{"compound": "CdMgSi2P4", "space_group": "I-4", "system": "+2.4% isotropic strain within the (001) plane", "method": "HISS", "calculated direct gap E_g,dir [eV]": 2.156, "strain energy E_s [meV per atom]": 7.594, "direction-averaged in-plane stress σ_ip (positive for tension) [GPa]": 2.381}
{"compound": "Hg3BeS2Se2", "space_group": "Fmm2", "method": "r2SCANh", "calculated direct gap E_g,dir [eV]": 1.065}
{"compound": "SrSiAs2", "space_group": "I-42d", "method": "DFT (LDA)", "calculated direct gap E_g,dir [eV]": 0.697}
{"compound": "BiYNa2O4", "space_group": "P2/m", "system": "at 7.5 GPa", "method": "HSE12", "calculated direct gap E_g,dir [eV]": 3.860}
{"compound": "InAl2N3", "space_group": "Imm2", "system": "+2.4% biaxial strain in the (001) plane", "method": "hybrid DFT (HSE06)", "calculated direct gap E_g,dir [eV]": 2.970}
{"compound": "AlIn4N5", "space_group": "R3m", "system": "[1-100] axis strained uniaxially by -4.5%", "method": "hybrid DFT (HSE06)", "calculated direct gap E_g,dir [eV]": 0.848, "strain energy E_s [meV per atom]": 15.67, "uniaxial stress (+ tensile, − compressive) [GPa]": -7.303}
{"compound": "Cu3PSSe3", "space_group": "Cm", "method": "GW (G0W0 from HSE06)", "calculated direct gap E_g,dir [eV]": 1.198}
{"compound": "AlGaIn2P4", "space_group": "I-42m", "method": "B1WC", "calculated direct gap E_g,dir [eV]": 2.149}
{"compound": "orthorhombic TaLaO4", "system": "-3% isotropic strain within the (100) plane", "method": "SG4", "calculated direct gap E_g,dir [eV]": 2.982}
{"compound": "Zn2HgSeTe2", "space_group": "Imm2", "system": "[010] axis strained uniaxially by +0.5%", "method": "DFT (LDA)", "remark": "doubtful: the gap is so narrow that the bands may be crossed or inverted", "calculated direct gap E_g,dir [eV]": 0.017}
{"compound": "ZnBe3Se4", "space_group": "P-43m", "method": "hybrid DFT (HSE06)", "calculated direct gap E_g,dir [eV]": 3.556}
{"compound": "GeN", "space_group": "Pnnm", "method": "r2SCAN+D3(BJ)", "calculated direct gap E_g,dir [eV]": 1.433}
{"compound": "Ba2MgH6", "space_group": "P-3m1", "system": "on the lattice of Sr2MgH6", "method": "WC", "calculated direct gap E_g,dir [eV]": 2.703}
{"compound": "GeC", "space_group": "P42/mnm", "system": "lattice fixed to that of SiC", "method": "MS-PBEl", "calculated direct gap E_g,dir [eV]": 2.701}
{"compound": "Sr2AsI", "space_group": "R-3m", "system": "+1.5% uniaxial strain along [1-100]", "method": "GW (G0W0 from r2SCAN)", "calculated direct gap E_g,dir [eV]": 2.799}
{"compound": "HgInGaTe4", "space_group": "I-4", "method": "PBEsol+SOC", "calculated direct gap E_g,dir [eV]": 0.331}
{"compound": "InSb3SeTe5", "space_group": "Pm", "method": "B1WC", "calculated direct gap E_g,dir [eV]": 0.933}
{"compound": "La2SSeH2", "space_group": "P-3m1", "method": "GW (G0W0 from HSE06)", "calculated direct gap E_g,dir [eV]": 3.543}
{"compound": "ZrHf2S6", "space_group": "Cm", "system": "[100] axis strained uniaxially by +2%", "method": "DFT-PBEsol", "calculated direct gap E_g,dir [eV]": 0.900}
{"compound": "BaSrSc2Se6", "space_group": "Cm", "method": "optB88-vdW", "calculated direct gap E_g,dir [eV]": 1.693}
{"compound": "Ga3P2As", "space_group": "I-4m2", "system": "-3% biaxial strain in the (001) plane", "method": "DD-r2SCANH", "calculated direct gap E_g,dir [eV]": 2.393}
{"compound": "Zn2GaAl3O8", "space_group": "R-3m", "system": "+2.4% biaxial strain in the (0001) plane", "method": "B3PW91", "calculated direct gap E_g,dir [eV]": 5.397}
{"compound": "CBrN", "space_group": "Pmmn", "system": "at 2 GPa", "method": "mTASK", "calculated direct gap E_g,dir [eV]": 6.693}
{"compound": "GaIn4P5", "space_group": "I-4", "method": "hybrid DFT (HSE06)", "calculated direct gap E_g,dir [eV]": 1.594, "measured": "Ga0.2In0.8P (alloy, F-43m): band gap = 1.54 eV (single crystal, 300 K, direct, absorption)"}
{"compound": "CaBaSe2O6", "space_group": "R-3", "method": "r2SCANh+SOC", "calculated direct gap E_g,dir [eV]": 5.775}
{"compound": "Al2MgSe4", "space_group": "I-42m", "method": "HSE06+D3(BJ)", "calculated direct gap E_g,dir [eV]": 3.234}
{"compound": "AlGaInSb3", "space_group": "C2221", "method": "DD-PBE0+SOC", "calculated direct gap E_g,dir [eV]": 0.431}
{"compound": "ZrS2", "space_group": "R-3m", "system": "ε_biax = +2% in the (0001) plane, all other strains zero", "method": "HSE06+D3(BJ)", "calculated direct gap E_g,dir [eV]": 2.317}
{"compound": "Zn2CdMgTeSe3", "space_group": "Cm", "system": "+0.75% shear, axes [010] and [001]", "method": "PBEsol+D3(BJ)", "calculated direct gap E_g,dir [eV]": 1.077}
{"compound": "ZrSi2C3", "space_group": "I-4m2", "method": "hybrid DFT (HSE06)", "calculated direct gap E_g,dir [eV]": 1.070}
{"compound": "Sn2Cs2Cl5I", "space_group": "Amm2", "system": "+2% isotropic strain within the (001) plane", "method": "DFT (r2SCAN)", "calculated direct gap E_g,dir [eV]": 1.612}
{"compound": "Cd4BeS5", "space_group": "I-4m2", "method": "MS1", "calculated direct gap E_g,dir [eV]": 1.871}